First-principles data

Calculations on the neutral v<sub>H</sub> defect in H1 K1 Rb2 Te1 [P4/mmm] (supercell size: 40 atoms) with r2SCAN yield a total spin moment m<sub>s</sub> of the cell of 1 Bohr magnetons and a maximum atom-resolved spin moment of 0.023 Bohr magnetons.
Calculations on a two-dimensional (2D) nanosheet of S4 Se2 Ti1 Zr2 [Cm] (1-layer-thick film) with r²SCAN+D3(BJ) (remark: doubtful) yield a conduction band minimum below the vacuum level of 5.44 eV.
With HSE12s, we obtain for the neutral v<sub>Au</sub> defect in Au1 Rh4 Ti3 [R-3m] (supercell size: 32 atoms) an electronic density of states near the Fermi level (within about 0.4 eV) of 0.469 states/eV per atom.
With BEEF-vdW, we obtain for Cu4 Hf10 Mo1 W1 [Cmmm] (remark: doubtful: it includes the strain energy of another functional's geometry) an excess enthalpy over a mechanical mixture of I4/mmm Hf<sub>5</sub>MoCu<sub>2</sub> and I4/mmm Hf<sub>5</sub>WCu<sub>2</sub> of 4.336 meV/atom.
Calculations on the In<sub>Ru</sub> defect in Ag1 Ni1 Ru2 [Cmmm] (1 out of 18) with r2SCAN yield an a of 5.176 Å, a b lattice parameter of 8.141 Å, a c of 2.644 Å, an average nearest-neighbor distance at the 12-coordinate dopant site of 2.806 Å and a change in cell volume per atom of 1.796 %.
Calculations on SrZnSb2 [P4/nmm] with rev-vdW-DF2 (remark: doubtful) yield an electronic density of states near the Fermi level (within about 0.4 eV) of 0.175 states/eV per atom.
With HSE06, we obtain for the neutral Sc<sub>Mg</sub> defect in Cr1 Mg1 S4 Sc1 [Imma] (relative to the pure elements, supercell of 28 atoms) (remark: doubtful: it includes the strain energy of another functional's geometry) an energy of formation of -0.36 eV.
Calculations on the neutral H<sub>i</sub> defect in Al1 Pt6 Zn8 [R-3] (relative to the pure elements, supercell of 30 atoms) with LDA (remark: doubtful: it includes the strain energy of another functional's geometry) yield an energy of formation of -0.32 eV.
Calculations on Al3 Co2 Si1 [Fd-3m] with r²SCAN+rVV10 yield an electronic density of states near the Fermi level (within about 0.4 eV) of 0.315 states/eV per atom.
With MACE-MPA-0 (machine-learned potential), we obtain for Ag4 Ba3 La1 [P4/mmm] a V/N of 33.3 Å^3/atom.
Calculations on the (110) surface of HfZr3Pd2 [P4mm] (4.7 Å film) with MS-PBEl yield an electronic density of states near the Fermi level (within about 0.2 eV) of 1.127 states/eV per atom.
With HSE06, we obtain for a neutral Ti vacancy in Ti6Rh7Al16 [Fm-3m] (29-atom cell) an electronic density of states near the Fermi level (within about 0.4 eV) of 0.417 states/eV per atom.
With PET-OMat-S (machine-learned potential), we obtain for TaCrAlC [P-6m2] (remark: without LO-TO splitting) a maximum zone-center phonon frequency (no LO-TO splitting) of 642 cm-1.
With PBEsol, we obtain for Cr1 Mn2 Ni1(110) [P4/mmm] (8.2 Å slab) (remark: doubtful) a surface energy of 2.39 J m-2.
With PBEsol, we obtain for As1 Ca2 N1 Zn1(010) [P2<sub>1</sub>/m] (7.6 Å slab) an ionization potential of 3.80 eV.
Calculations on Mo5 V3 [P4/mmm] with HSE06 yield an electronic density of states near the Fermi level (within about 0.4 eV) of 0.481 states/eV per atom.
With EAM (force field), we obtain for Ag5 Cu1(110) [P4/mmm] (6.0 Å slab) a surface energy of 1.04 J m-2.
Calculations on Ca2 Hf1 O4 [Pbam] with PBEsol yield a bulk modulus B of 134 GPa.
With LDA, we obtain for a slab cut parallel to the (100) plane of As2 Cu2 Sr1 (ca. 11 Å thick, in the ordered crystal's own setting, outermost Cu sites occupied by Ag) a WF of 4.19 eV.
With r2SCAN, we obtain for YScAlInN4 [Cm] an a of 10.72 Å, a b lattice parameter of 3.219 Å and a c of 5.545 Å.
With HSE06@PBE, we obtain for the Ta<sub>Nb</sub> defect in Cl6 Li1 Nb1 [R-3] (1 out of 4) a computed maximum bandgap in the neighbourhood of the Fermi energy of 3.698 eV and a computed energy of the lowest unoccupied state relative to the highest occupied state of 3.698 eV.
With r²SCAN+D3(BJ), we obtain for Hf2 Pt1 S2 Te4 [Cm] a computed E<sub>g</sub> of 0.21 eV.
Calculations on Al1 Ir1 Mg1 Zr1 [F-43m] with HSE06 yield an effective mass of electrons of 1.13 mₑ.
Calculations on the neutral Va<sub>Al</sub> defect in Al2 Cl8 V1 [C2/c] (supercell size: 44 atoms) with HSE06+D3(BJ) yield a computed energy of the lowest unoccupied state relative to the highest occupied state of 1.631 eV, a total spin moment m<sub>s</sub> of the cell of 9 Bohr magnetons and a maximum atom-resolved spin moment of 2.600 Bohr magnetons.
Calculations on Ca1 Rh5 Y4 [P4/mmm] with r2SCAN yield a V/N of 19.9 Å^3/atom.
Calculations on As1 Bi1 F2 Sr2 Zn2 [Imma] with HSE06 yield a ρ of 6.104 g/cm^3, an average nearest-neighbor distance ⟨d<sub>NN</sub>⟩ of 2.575 Å, an a of 6.007 Å, a b lattice parameter of 6.040 Å, a c of 18.83 Å and an average distance between Bi and its 4 nearest neighbours of 2.798 Å.
Calculations on H3 Li1 O2 [C2/m] with rev-vdW-DF2 yield an E<sub>f</sub> of -1.37 eV/atom. Experiment gives it a formation enthalpy of -188.77 kcal/mol (single crystal, 298 K).
Calculations on Cs4 Fe1 O3 [P-1] with r2SCAN yield a maximum atom-resolved spin moment of 3.264 Bohr magnetons.
Calculations on the neutral Ti<sub>Hf</sub> defect in Hf1 Sn4 Ti6 [R-3m] (supercell size: 44 atoms) with r2SCAN yield an electronic density of states near the Fermi level (within about 0.4 eV) of 0.964 states/eV per atom.
With MACE-MPA-0 (machine-learned potential), we obtain for the neutral Ag<sub>i</sub> defect in Ag3 Se4 V1 [P-43m] (relative to the pure elements, supercell of 32 atoms) an energy of formation of 0.35 eV.
Calculations on P substituting for Se (site 3 of 3) in Y6AuSe5 [C2/m] (20% P) with LDA+SOC yield an electronic density of states near the Fermi level (within about 0.4 eV) of 0.430 states/eV per atom.
Calculations on elpasolite Rb<sub>2</sub>NaCrF<sub>6</sub>(110) (8.9 Å slab) with r²SCAN+rVV10 yield a computed E<sub>g</sub> of 2.84 eV.